First-principles data

YGaS2 (R-3m) was studied in r²SCAN+rVV10, where its effective mass of electrons equals 0.66 m₀.

AgP2 (P2_1/c, #14) was studied in r²SCAN, where its maximum eigenvalue of the hole effective-mass tensor equals 0.94 m₀, its energy separation to the next band at the valence band maximum equals 0.93 eV, its minimum energy separation to the next conduction band for states near the CBM equals 0.18 eV, its minimum splitting between the top two valence bands near the VBM equals 0.66 eV, its energy of the lowest opposite-spin conduction state above the conduction band minimum equals 0.00 eV and its splitting between the spin-up and spin-down valence band maxima equals 0.00 eV.

Within r²SCAN, of the electrons alone, at long wavelengths, KAsP2S6 (P2_1, #4) is found to have an optical anisotropy Δn of 0.423 and an index of refraction (n) of 2.311.

Cs2WO4 (Pnma, #62) was studied in r²SCAN, where its highest Γ-point phonon frequency without LO–TO splitting equals 938 cm^-1, its dominant Raman peak position (700–1400 cm⁻¹ window) equals 937 cm^-1, its Raman efficiency of the most intense line between 700 and 1400 cm⁻¹ equals 86.5 10⁻⁹ per cm and steradian, its total Raman dS/dΩ (non-LO modes, 700–1400 cm⁻¹) equals 109.8 10⁻⁹ per cm and steradian and its area of the most intense Raman band in the 700–1400 cm⁻¹ range as a percentage of the full-spectrum area equals 40 %.

Within r²SCAN, CaC4O4 (C2/c, #15) is found to have a calculated bandgap energy of 2.88 eV.

SrMg6Si4 (R-3c) was studied in r²SCAN, where its formation enthalpy equals -0.05 eV per atom.

Within GGA-PBE, KBaCuO3 (Imm2, #44) is found to have an atomic volume of 16.9 Å³ per atom.

Within r²SCAN+rVV10, CsRhSeS (R3m, #160) is found to have a calculated bandgap energy of 1.16 eV.

RbSO2F (P2_1/m, #11) was studied in r²SCAN+rVV10, where its pressure derivative of the average refractive index (dn/dP) equals 21.79 10⁻³ per GPa, its highest photoelastic stress coefficient equals 7.8 per TPa, its highest AO figure of merit for longitudinal acoustic waves equals 15.6 10⁻¹⁵ s³/kg and its maximum Brillouin figure of merit n⁷p²/(ρv) equals 182.8 10⁻⁹ m² s/kg.

Within r²SCAN, Cs2Bi2O5 (P4/mmm) is found to have a transparency bandwidth above the lowest plasmon energy of 0.00 eV, a spectral width of the hyperbolic region of 1.30 eV, a C* of 6, a perceptual lightness L* of 45, an a* of 6 and a yellowness (b*) of 2.

Within r²SCAN, of the electrons alone, at long wavelengths, Hf2ZrS6 (C2/m, #12) is found to have an index of refraction (n) of 2.680 and an optical anisotropy Δn of 0.887.

Within r²SCAN+rVV10, TlBiF4 (C2/m, #12) is found to have a net spin moment of 0.00 μ_B/atom.

Within HSE, Ge3SiAs4Se4 (Pnn2, #34) is found to have a calculated bandgap energy of 2.35 eV.

ScVO4 (P2/c, #13) was studied in r²SCAN+rVV10, where its wavenumber of the softest optical phonon equals 94 cm^-1 and its wavenumber of the highest vibrational mode at the Brillouin zone center with TO–LO splitting equals 916 cm^-1.

Within r²SCAN, AuPbSb (P6_3mc, #186) is found to have an intraband plasma energy at the r2SCAN level of 3.46 eV, a r2SCAN resistivity of a square wire of width 8 nm at 300 K of 95.5 μΩ cm, a r2SCAN electron-phonon resistivity at 77 K in the Ziman approximation of 14.82 μΩ cm, a r2SCAN phonon-limited TCR at 300 K of 0.34 % per K, a Drude relaxation time at 300 K (r2SCAN) of 6.5 fs and a maximum-to-minimum directional resistivity ratio from the r²SCAN functional of 1.29.

Al2TeO6 (P4_2/mnm, #136) was studied in r²SCAN, where its electron density-of-states effective mass equals 0.46 m₀, its lightest principal electron mass equals 0.47 m₀, its electron effective mass in the heaviest direction equals 0.48 m₀, its interband spacing to the next-higher band at the electron band edge equals 0.86 eV, its hole DOS mass equals 1.36 m₀ and its hole effective mass in the lightest direction equals 1.24 m₀.